Q: What does HISS give for an O vacancy near the interface of monoclinic HfO2(001) on amorphous SiO2 (3.4 Å into the monoclinic HfO2 from interface 1, at a site bonded to 3 Hf) (remark: one site in one model; shallow levels aren't counted; the defect moves or rebonds away from this site)?
A: The stable charge with the Fermi level at the VBM of monoclinic HfO2 is 2 e and the stable charge with the Fermi level at the CBM of monoclinic HfO2 is -2 e.